Calculated properties

the gas-phase ligand exchange Ni(CH2CHCH2)2 + Ga(CH3)3 → Ni(CH2CHCH2)(CH3) + Ga(CH2CHCH2)(CH3)2 | collision-limit rate theory on CCSD(T)//ωB97X-D3(BJ) (remark: not checked against measurements; no saddle was found, and the real rate may be far lower; a large T1 diagnostic) | base-10 logarithm of an upper limit to the limiting high-pressure rate constant k∞ in cm³ molecule⁻¹ s⁻¹ at 100 °C -29.2 | base-10 logarithm of an upper limit to the limiting high-pressure rate constant k∞ in cm³ molecule⁻¹ s⁻¹ at 200 °C -24.6 | base-10 logarithm of an upper limit to the limiting high-pressure rate constant k∞ in cm³ molecule⁻¹ s⁻¹ at 300 °C -21.5 | base-10 logarithm of an upper limit to the limiting high-pressure rate constant k∞ in cm³ molecule⁻¹ s⁻¹ at 400 °C -19.4
α-cristobalite SiO2(101) with 4.9 single silanols per nm², reaction O-Ni(C5H5)* + H2O + H2O → O-Ni(OH)* + CpH + H2O (co-reactant's ligand exchange; following O-H* + NiCp2 → O-Ni(C5H5)* + CpH; the grafted Ni is bonded to one O of the surface), 1.63 nm² cell | transition-state theory on rev-vdW-DF2//r²SCAN+rVV10 (remark: r2SCAN+rVV10 missed its lab check on barriers; a higher saddle may lie on the way; a spin crossing wasn't calculated; the path was followed in a higher electronic state; the products lie above the transition state) | log10(k/s⁻¹) from the adsorbed state at 100 °C -4.1 | log10(k/s⁻¹) from the adsorbed state at 200 °C -0.7 | log10(k/s⁻¹) from the adsorbed state at 300 °C 1.4 | log10(k/s⁻¹) from the adsorbed state at 400 °C 3.0
bare Co(0001) surface, surface Co atom (bonded to 9 Co, and to W of the adsorbate; 0.1 Å below the adsorbate-free surface's top heavy atom) beside intact adsorbed WCl5, adsorption density 1.19 nm⁻² | PBEsol ΔSCF on r²SCAN+rVV10 geometries (remark: its lab check passed, but had no case like this; about the mean of a spin-split line) | Co 2p3/2 binding energy shift relative to the substrate peak 0.00 eV
indium zinc oxide (amorphous, 1 In per 3 Zn), O atom (bonded to 3 In and 1 Zn at 2.05 to 2.23 Å), melt-quench model no. 6, without defects | r²SCAN (remark: such values missed their lab check; a learned potential made the glass) | ¹⁷O quadrupolar coupling constant C_Q 3.64 MHz | asymmetry parameter η of the electric field gradient tensor 0.60
adsorbate-free wurtzite-structure ZnO(10-10), ordered monolayer of the alcohol C18H38O (R-OH → RO* + H*, R = octadecyl, H* on a surface anion), molecules packed at 2.98 per nm², 1 to a cell | rev-vdW-DF2 (remark: this kind of calculation missed its lab check; such changes were mostly too negative) | vacuum level shift ΔE_vac on coating, excluding band bending -0.77 eV
bare Mo(110) surface, F atom (bonded to C, and to Mo of the surface; one of 2 alike) of intact adsorbed CF3, adsorption density 0.89 nm⁻² | r²SCAN on r²SCAN+rVV10 geometries | ground-state q_Bader(F) -0.67 e | Bader charge on F in the core-hole state, including the charge of the hole -0.01 e | change in adsorbate Bader electron population from the ground state to the core-hole state (overestimates electron transfer) 0.44
A-type La2O3, pair made of an O-site vacancy and substitutional Si on the La site (V_O–Si_La), charge 0, spin 1/2, on the O site with 4 La at a mean 2.39 Å, about Cs symmetry, nucleus: La with 7 O at 2.33 to 2.77 Å, 3.85 Å from the atom with the most spin, mean of 2 alike | r²SCAN on HSE06 geometries (remark: this charge is never the stable one) | Voronoi atomic spin population ρ 0.006 electrons
ZrN (Fm-3m), Cd on N's site | RPBE on r²SCAN geometries (remark: not checked against measurements) | solution energy of Cd relative to bulk Cd and N2 8.91 eV
monoclinic Ga2O3, substitutional Ca on the Ga site (Ca_Ga), charge 0, spin 1/2, on the Ga site with 6 O at a mean 2.00 Å, about C1 symmetry, nucleus: O with 3 Ga at 1.84 to 1.97 Å, 2.81 Å from the atom with the most spin | HSE06 | atomic p spin population ρp (PAW sphere) 0.051 electrons
theta-Al2O3, pair made of H in an interstitial position and substitutional N on the O site (H_i–N_O), charge -1, spin 1/2, on the O site with 3 Al at a mean 1.83 Å, about Cs symmetry, nucleus: H with 1 N at 1.09 Å, part of the defect and with the most spin | HSE06 (remark: this charge is never the stable one) | isotropic ¹H HFCC a_iso -1.16 MHz | electron–nuclear dipolar coupling A_dip of ¹H (A∥ = A_iso + 2A_dip) 33.8 MHz | Voronoi atomic spin population ρ 0.268 electrons | s-orbital spin population in the atom's PAW sphere 0.002 electrons | atomic p spin population ρp (PAW sphere) 0.022 electrons
near-interface oxygen vacancy in the Al2O3/As-terminated In0.5Ga0.5As(001) stack, 1.8 Å into the amorphous Al2O3 from interface 1, the upper As-terminated (001) face of In0.5Ga0.5As against Al2O3, total charge +2, reaction: H in the O vacancy + H on a nearby anion → the vacancy + H2 | r²SCAN (remark: one path at one site in one model; the H2 is bound to the site; not checked against measurements) | backward barrier 0.32 eV
hydroxylated monoclinic HfO2(-111), with 2.3 terminal OH and 2.3 bridging OH per nm², surface O atom (bonded to 2 Hf, and to Al of the adsorbate; 0.7 Å below the adsorbate-free surface's top heavy atom) beside the adsorbed product of the step O-AlMeCl* + H2O → O-AlCl(OH)* + CH4 (earlier: AlMe2Cl monomer binds at O-H and loses Me as CH4), coverage 0.76 per nm² | PBEsol ΔSCF on r²SCAN+rVV10 geometries (remark: its lab check passed, but had no case like this; the product may have lower forms) | O 1s binding energy (referenced to the vacuum level of the adsorbate-free surface, calibrated to one measured line) 535.42 eV | O 1s binding energy shift relative to the substrate peak 0.07 eV
the aqueous cleavage of the Zr-O bond of Zr(OH)F2-OZr(OH)3 (a cluster model of ZrO2) by F⁻, 3 further explicit waters, etchant at 1 mol/L, a path on which the metal first binds the new group | r²SCAN-D4/SMD//B3LYP-D4 (remark: this method missed its lab check; includes the metal's uptake of water; the metal may hold too few waters; forms with a further bridge, which can be much lower, were left out) | relative Gibbs energy of the pre-reactive complex (25 °C, separated reactants as zero) -68.6 kJ mol⁻¹ | first transition-state free energy with respect to infinitely separated reactants (zirconium–fluorine bond formation and hydrogen transfer, 25 °C) -50.6 kJ mol⁻¹ | Gibbs free energy at 25 °C of intermediate Int1 (after the metal binds a new ligand other than water, before bond cleavage) referenced to the infinitely separated reactants -116.2 kJ mol⁻¹ | TS2 free energy referenced to the free reactants (H-transfer step, T = 25 °C) -77.7 kJ mol⁻¹ | ΔG(separated reactants → Int2) at 25 °C, with the bond still intact and a new ligand other than water on the metal -128.6 kJ mol⁻¹ | free energy at 25 °C of the third activated complex (cleavage of the Zr-O bond) with the separated reactants taken as zero -68.9 kJ mol⁻¹
substitutional Ni on Al sites at the Σ3 (111)[1-10] STGB in CsCl-structured RuAl, 1.62 solutes per nm² of boundary | LDA | Ni solute magnetic moment 0.00 Bohr magnetons
tetragonal (P4mm) PbTiO3(001) sandwiched between short-circuited Au(001) electrodes, film thickness 17 cation layers, ending in PbO, Au (fcc) electrodes matched to the film's in-plane lattice, ideal abrupt monodomain model | PBEsol on r²SCAN+rVV10 geometries (remark: the same calculation in r2SCAN+rVV10 missed its lab check; the electrode is strained by up to 5.7%; includes any change in the interface's bonding) | ΔφBn on switching P from pointing toward the electrode to pointing away from it 1.00 eV
monoclinic InGaZnO4 (P2/m), pair made of a Zn-on-Ga antisite and substitutional Li on the Zn site (Zn_Ga–Li_Zn), Ga and Zn ordered in rows, charge -1, spin 1/2, about C1 symmetry, nucleus: Ga with 4 O at 1.83 to 1.88 Å, 2.65 Å from the atom with the most spin | PBEsol on HSE06 geometries (remark: the isotropic part lacks core polarization) | A_iso(⁶⁹Ga) -29.1 MHz | ⁶⁹Ga anisotropic hyperfine parameter b (A∥ = a + 2b) 0.28 MHz
In-Ga-Zn oxide (amorphous, 1:1:2 metal atomic ratio), Zn atom (bonded to 3 O; to 4 O without the defect; 2.00 Å from the defect) at an O vacancy (charge 0; the missing O was bonded to 2 Ga and 1 Zn; nearest metals Ga at 1.5 Å, Ga at 1.7 Å, Zn at 2.0 Å, Zn at 3.5 Å and Ga at 3.6 Å) | r²SCAN (remark: not checked against measurements; a learned potential made the glass; with the core hole its sign may differ) | initial-state ΔBE(Zn 1s) vs. the Zn mean in the defect-free film 0.85 eV | Zn 1s binding energy shift in the initial-state approximation, relative to the same atom without the defect 0.80 eV
Al- and V-codoped o-HfO2 (Pca2₁), Al at 9.38% and V at 9.38% of the cation sublattice, zero external stress, random alloy modelled by one Hf26Al3V3O64 SQS | r²SCAN+rVV10 | effective number of nearest neighbors of Al 5.0 | average bond distance of Al to its bonded neighbors 1.914 Å | effective number of nearest neighbors of Hf 6.3 | average bond distance of Hf to its bonded neighbors 2.110 Å | effective number of nearest neighbors of V 4.5 | average bond distance of V to its bonded neighbors 1.813 Å
0°-aligned (parallel) bilayer of CdI2 on its sliding path from AbC–AbC to AbC–BcA stacking, site order: bottom to top, uppercase = anion | r²SCAN+rVV10 | lattice constant (fixed at the monolayer value) 4.238 Å
tetragonal IrO2 (P42/mnm), one C atom captured by the O monovacancy | r²SCAN (remark: not checked against measurements) | log10 of the vacancy concentration per host atom required to trap 50% of the C at 100 °C -61.9 | log10 of the vacancy concentration per host atom required to trap 50% of the C at 400 °C -34.2 | log10 of the vacancy concentration per host atom required to trap 50% of the C at 800 °C -21.2
gallium zinc oxide (amorphous, 1 Ga per 2 Zn), O atom (neighbours Zn at 1.94 Å (which has 4 O), Zn at 1.95 Å (4 O), Zn at 1.96 Å (4 O), Zn at 2.10 Å (5 O)), quenched sample no. 3, free of defects, convolved with a 1 eV broadening function, energies calibrated on the observed peak of ZnO | r²SCAN with half a core hole (remark: not checked against measurements; a learned potential made the glass) | O K-edge absorption cross section at the 1st of 2 peaks 1.42 Mb | σ_abs at O K-edge peak 2 of 2 0.51 Mb
a single Cu adatom on Al(111) with Sn in a quarter of its top layer | r²SCAN+rVV10 (remark: the adatom is metastable, as it's lower once it enters or rearranges the surface; the added element's arrangement is assumed) | energy change when the adatom swaps with a surface atom -0.738 eV
indium gallium oxide (amorphous, 1 In per 5 Ga), O atom (bonded to 3 Ga at 1.86 to 2.13 Å), melt-quench model no. 3, without defects | r²SCAN (remark: such values missed their lab check; a learned potential made the glass) | ¹⁷O quadrupolar coupling constant C_Q 5.72 MHz | asymmetry parameter η of the electric field gradient tensor 0.27
N/Ru(10-10) with 13.1 N atoms nm⁻² adsorbed on the originally clean surface, 0.92 nm² supercell | r²SCAN+rVV10 (remark: a rebuilt layer, which a real surface needn't reach; r2SCAN+rVV10's magnetism here may be an artefact) | Q_Bader (mean) of added N bound to 3 Ru -0.91 e | average N-Ru distance for added N with 3 bonded Ru neighbors 1.918 Å
clean tantalum (110) surface, ordered monolayer of the thiol C6H5F9S (R-SH → RS* + ½ H2, R = 1H,1H,2H,2H-perfluorohexyl), molecules packed at 3.26 per nm², 1 to a cell | r²SCAN+rVV10 on rev-vdW-DF2 geometries (remark: not checked against measurements) | ΔE_rxn per molecule (vs uncoated surface + gas, negative if favourable) -3.81 eV | φ (uncoated substrate) 4.99 eV
In-Ga-Zn oxide (amorphous, 5:1:3 metal atomic ratio), In atom (bonded to 4 O; to 5 O without the defect; 2.56 Å from the defect) at an O vacancy (charge +2; the missing O was bonded to 2 In and 2 Zn; nearest metals In at 2.1 Å, Zn at 2.2 Å, In at 2.6 Å, Zn at 2.8 Å and In at 3.4 Å) | HSE06 on r²SCAN geometries (remark: such values missed their lab check, which had only other elements; a learned potential made the glass) | C_Q(¹¹⁵In) 287 MHz
aqueous-phase [Hf(C5H7O2)2(H2O)4]2+, square antiprismatic, singlet, ligand bound by 4 carbonyl O; ligand, in any protonation state: acetylacetonate | ωB97M-V/SMD//B3LYP-D4 with 12 explicit outer waters | total intrinsic atomic orbital (IAO) charge on the outer waters 0.54 e
SiH2(NHtBu)2 adsorbed on fluorinated rutile SnO2(110), with 4.7 terminal F and 4.7 bridging F per nm², coverage 0.58 per nm², intact | r²SCAN+rVV10 (remark: the gap nearly closes, so it's sensitive to the cell and method; at best metastable, as a reacted form is lower in r2SCAN+rVV10) | shortest hydrogen bond donated by the adsorbate's N-H group, H···F distance 1.85 Å | largest change in Si-N bond length on adsorption 0.034 Å | largest change in C-N bond length on adsorption -0.019 Å | largest change in Si-H bond length on adsorption -0.016 Å
reaction TaF5* → TaF4* + F* on Si-terminated TaSi2(10-12) precovered with 6.5 CH3 per nm², supercell area of 1.53 nm² | harmonic transition-state theory on rev-vdW-DF2 (remark: this method missed its lab check on clean surfaces' barriers; the surface itself rearranges; the layer rearranges into a higher form than its reference, and a lower one may exist; getting through the layer probably has a higher barrier; may be too fast, as any rise to the separated fragments isn't counted) | log10(k1/s⁻¹), forward step, T = 200 °C 4.2 | log10(k1/s⁻¹), forward step, T = 300 °C 5.5 | log10(k1/s⁻¹), forward step, T = 400 °C 6.4 | log10 of the unblocked reaction probability per gas-surface encounter at 300 °C (no blocking by the layer) -7.4
NbAl3 (I4/mmm), Zr migration by the vacancy mechanism, on Al's site, paired with a vacancy of Al | RPBE on r²SCAN geometries (remark: not checked against measurements) | Eb(solute–vacancy), with Eb > 0 for attraction 0.15 eV
perovskite-type SrTiO3 in which neodymium replaces 2 of the strontium atoms and aluminum replaces 2 of the titanium atoms in 8 formula units, one fully relaxed SQS supercell, Cm symmetry, apc ≤ bpc ≤ cpc | r²SCAN+rVV10 (remark: not checked against measurements; functionals disagree on whether it's polar; omits the quantum motion that keeps real SrTiO3 non-polar; includes local shifts around the defects) | average a-axis polar displacement of titanium atoms 0.010 Å | average polar displacement of Ti along b 0.002 Å | average polar displacement of Ti along c 0.002 Å
argutite (GeO2), substitutional Rh on the Ge site (Rh_Ge), charge +1, spin 1, about D2h symmetry, nucleus: O with 3 Ge at 1.88 to 1.91 Å, 3.45 Å from the atom with the most spin, mean of 4 alike | r²SCAN on HSE06 geometries | ¹⁷O CQ 7.85 MHz | Voronoi atomic spin population ρ 0.009 electrons